Calculated properties

Within optB88-vdW on rev-vdW-DF2 geometries, an ordered monolayer of the amine C10H6F17N (R-NH2 → RNH2*, R = 1H,1H,2H,2H-perfluorodecyl) on bare RuAl(110) (2.28 molecules per nm², 2 per cell) (remark: not checked against measurements; r2SCAN+rVV10's magnetism here may be an artefact) is found to have an energy of reaction per attached molecule starting from the unfunctionalised substrate and the gas (negative if downhill) of -2.26 eV.
An ordered monolayer of the amine C12H27N (R-NH2 → RNH2*, R = dodecyl) on bare θ-TaN(0001), ending in Ta (4.48 molecules per nm², 1 per cell) was studied in rev-vdW-DF2 (remark: not checked against measurements; the uncoated surface has a lower, rebuilt form), where its energy of reaction per attached molecule starting from the unfunctionalised substrate and the gas (negative if downhill) equals -2.06 eV and its energy change per unit area on reaction of the gas with the uncoated surface (negative if energy is released) equals -9.2 eV/nm².